Simulation summary

Task: estimate the PET-OMAD-S (machine-learned potential) result for Ag2SSe3SiZn (space group Cm) (-2.4% (001) biaxial strain).
Answer: elastic strain energy 5.619 meV/atom and direction-averaged in-plane stress σip (positive for tension) -0.990 GPa